1. Ru(chd) adsorbed on Ru(10-11), chd: 1,3-cyclohexadiene: rev-vdW-DF2 net QTAIM charge on the adsorbate -0.23 e, adsorption-induced work function shift Δφ for a surface area of 0.93 nm² per adsorbate -0.94 eV, highest harmonic wavenumber of the adsorbate 3032 cm⁻¹
2. SiClOC(CH3)(CHC(CH3)(O)) adsorbed on the Si termination of PtSi(011) (unit cell with b < a < c): rev-vdW-DF2 net QTAIM charge on the adsorbate -1.00 e, adsorption-induced work function shift Δφ for a surface area of 1.58 nm² per adsorbate -0.20 eV, highest harmonic wavenumber of the adsorbate 3065 cm⁻¹
3. Ir(CO)2* on Ir(211): rev-vdW-DF2 net QTAIM charge on the adsorbate -0.12 e, adsorption-induced work function shift Δφ for a surface area of 1.09 nm² per adsorbate 0.43 eV, highest harmonic wavenumber of the adsorbate 1994 cm⁻¹
4. CH3C(CH)NH2 adsorbed on Rh(111): rev-vdW-DF2 net QTAIM charge on the adsorbate -0.12 e, adsorption-induced work function shift Δφ for a surface area of 1.01 nm² per adsorbate -1.15 eV, highest harmonic wavenumber of the adsorbate 3398 cm⁻¹
5. cyclo[CCCCHCHCH] adsorbed on Mo(321): rev-vdW-DF2 net QTAIM charge on the adsorbate -1.95 e, adsorption-induced work function shift Δφ for a surface area of 1.11 nm² per adsorbate -0.33 eV, highest harmonic wavenumber of the adsorbate 3067 cm⁻¹
6. AlMe3 adsorbed on bare MgO(100), coverage 0.71 per nm², intact: r2SCAN+rVV10 net atoms-in-molecules (Bader) charge on the adsorbate -0.06 e, VL shift upon adsorption 0.49 eV
7. Ta(NtBu)(NEt2)3 adsorbed on hydroxylated monoclinic HfO2(-111), with 2.3 terminal OH, 2.3 bridging OH and 2.3 H2O per nm², coverage 0.57 × 10¹⁴ cm⁻², molecular state: r2SCAN+rVV10 net atoms-in-molecules (Bader) charge on the adsorbate 0.10 e, VL shift upon adsorption -0.32 eV
8. surface-bound Mo(NH2)Cl5 on (001)-oriented, Mo/N-terminated beta-phase Mo2N: rev-vdW-DF2 net QTAIM charge on the adsorbate -1.40 e, adsorption-induced work function shift Δφ for a surface area of 1.08 nm² per adsorbate 1.57 eV, highest harmonic wavenumber of the adsorbate 3384 cm⁻¹
9. NH3 on an a-SiO2 slab with surface densities of 2.1 trimethylsiloxy and 2.1 OH per nm², coverage 0.69 × 10¹⁴ cm⁻², molecular state: r2SCAN+rVV10 (remark: distant slab atoms move, so it may depend on the cell's size; one small patch, and a learned potential made the glass; the surface is metastable, as it has a lower form) net atoms-in-molecules (Bader) charge on the adsorbate 0.07 e, VL shift upon adsorption -0.18 eV
10. CH3C(CH)CH3 adsorbed on Al/Co-terminated CoAl(110): rev-vdW-DF2 net QTAIM charge on the adsorbate -0.79 e, adsorption-induced work function shift Δφ for a surface area of 0.91 nm² per adsorbate -0.57 eV, highest harmonic wavenumber of the adsorbate 2998 cm⁻¹
11. Si(OEt)4 adsorbed on β-Si3N4(0001) with 6.0 NH2 and 6.0 NH per nm², coverage 0.67 per nm², intact: r2SCAN+rVV10 net atoms-in-molecules (Bader) charge on the adsorbate -0.02 e, VL shift upon adsorption -0.10 eV
12. Ir(Me-amd) adsorbed on Al/Ir-terminated IrAl(110), Me-amd: N,N'-dimethylacetamidinate: rev-vdW-DF2 net QTAIM charge on the adsorbate -0.83 e, adsorption-induced work function shift Δφ for a surface area of 1.02 nm² per adsorbate -1.41 eV, highest harmonic wavenumber of the adsorbate 3049 cm⁻¹